First-principles data

compound & space group & case & theory & remark & result \\
\hline
Ag2BiO3 & Pnn2 & holes & r2SCAN + SOC & The undoped crystal's own electrons and holes change the coefficient by 10 μV/K or more up to 10¹⁹ per cm³ at 900 K, and the second set's often at heavier doping and lower temperature too. Those values hang on the gap, and on giving electrons and holes the same relaxation time. r2SCAN usually makes a gap too narrow. HSE06 gives these bands a gap of 1.50 eV & S at carrier concentration 1e+18 cm⁻³ and T = 900 K 367 μV K⁻¹; S at carrier concentration 1e+19 cm⁻³ and T = 900 K 496 μV K⁻¹; S at carrier concentration 1e+20 cm⁻³ and T = 900 K 320 μV K⁻¹; S at carrier concentration 1e+21 cm⁻³ and T = 900 K 152 μV K⁻¹ \\
monoclinic I6 Na2 Ti1 & No. 14 & - & r2SCAN & - & temperature derivative of the conduction band minimum energy at 300 K without thermal expansion -0.29 meV/K; zero-point renormalization of the conduction band minimum at fixed lattice parameters -61 meV; CBM renormalization at 300 K without thermal expansion -123 meV \\
SrVSiO5 & C2/c & - & r2SCAN+U & - & energy above the convex hull 11 meV atom⁻¹; calculated density 4.31 g/cm³ \\
tetragonal H5 Pt1 Rb3 & No. 127 & - & r2SCAN & - & frequency of the highest polar LO mode 1746 cm⁻¹ \\